Calculated properties

LAK predicts that tetragonal Ba2HfNbO6 in #123 (under +6.75% shear between [001] and [110]) has a density of states within about 0.2 eV of the Fermi level of 0.236 states/eV per atom.
GGA-PBEsol gives TiVFe2 in P4/mmm (+3.6% uniaxial strain along [001], other dimensions held) a density of states within about 0.2 eV of the Fermi level of 0.900 states/eV per atom, a mean Fermi velocity of 2.541 10⁵ m/s, a spin polarisation near the Fermi level of 57.29 %, a largest spin moment on one atom of 0.605 μB, an energy relative to the unstrained cell of 13.69 meV/atom and a uniaxial stress, positive in tension of 10.04 GPa.
DFT-LDA predicts that monoclinic Zn2Al5 in #12 ((001) in-plane biaxial strain of +3%) has a density of states within about 0.2 eV of the Fermi level of 0.375 states/eV per atom.
optB88-vdW predicts that Na4BaCS in P-6m2 has a density of states within about 0.2 eV of the Fermi level of 0.316 states/eV per atom.